Calculated properties

gaseous CoCp(N2), name: (cyclopentadienyl)(dinitrogen)cobalt; G0W0@ωB97X-D3(BJ)//ωB97X-D3(BJ) (remark: not checked against measurements); binding energy of occupied level 19 (counted from the highest, with levels of like energy grouped) 20.0 eV; binding energy of occupied level 20 (counted from the highest, with levels of like energy grouped) 22.1 eV; binding energy of occupied level 21 (counted from the highest, with levels of like energy grouped) 26.6 eV; binding energy of occupied level 22 (counted from the highest, with levels of like energy grouped) 34.7 eV
gaseous Ti(NH2)(NMe2)2, name: amidobis(dimethylamido)titanium; G0W0@ωB97X-D3(BJ)//ωB97X-D3(BJ) (remark: not checked against measurements); binding energy of occupied level 19 (counted from the highest, with levels of like energy grouped) 26.9 eV
gaseous CoCp(CO)(NH3), name: ammine(carbonyl)(cyclopentadienyl)cobalt; G0W0@ωB97X-D3(BJ)//ωB97X-D3(BJ) (remark: not checked against measurements; a ground state's spin is unsure); binding energy of occupied level 19 (counted from the highest, with levels of like energy grouped) 15.0 eV; binding energy of occupied level 20 (counted from the highest, with levels of like energy grouped) 17.0 eV; binding energy of occupied level 21 (counted from the highest, with levels of like energy grouped) 17.4 eV; binding energy of occupied level 22 (counted from the highest, with levels of like energy grouped) 17.6 eV; binding energy of occupied level 23 (counted from the highest, with levels of like energy grouped) 18.2 eV; binding energy of occupied level 24 (counted from the highest, with levels of like energy grouped) 21.8 eV
gaseous WOCl4(NCMe), name: (acetonitrile)tetrachlorooxotungsten; G0W0@ωB97X-D3(BJ)//ωB97X-D3(BJ) (remark: not checked against measurements); binding energy of occupied level 19 (counted from the highest, with levels of like energy grouped) 29.1 eV; binding energy of occupied level 20 (counted from the highest, with levels of like energy grouped) 30.2 eV
gaseous MoCl3(PMe3)2, name: trichlorobis(trimethylphosphine)molybdenum; G0W0@ωB97X-D3(BJ)//ωB97X-D3(BJ) (remark: not checked against measurements); binding energy of occupied level 19 (counted from the highest, with levels of like energy grouped) 12.8 eV; binding energy of occupied level 20 (counted from the highest, with levels of like energy grouped) 14.3 eV; binding energy of occupied level 21 (counted from the highest, with levels of like energy grouped) 14.8 eV; binding energy of occupied level 22 (counted from the highest, with levels of like energy grouped) 15.4 eV; binding energy of occupied level 23 (counted from the highest, with levels of like energy grouped) 15.8 eV; binding energy of occupied level 24 (counted from the highest, with levels of like energy grouped) 16.2 eV
gaseous TaCl4(dmp), name: tetrachloro(3-dimethylaminopropyl)tantalum; G0W0@ωB97X-D3(BJ)//ωB97X-D3(BJ) (remark: not checked against measurements); binding energy of occupied level 19 (counted from the highest, with levels of like energy grouped) 19.5 eV; binding energy of occupied level 20 (counted from the highest, with levels of like energy grouped) 20.9 eV; binding energy of occupied level 21 (counted from the highest, with levels of like energy grouped) 22.5 eV; binding energy of occupied level 22 (counted from the highest, with levels of like energy grouped) 23.6 eV; binding energy of occupied level 23 (counted from the highest, with levels of like energy grouped) 24.2 eV; binding energy of occupied level 24 (counted from the highest, with levels of like energy grouped) 24.8 eV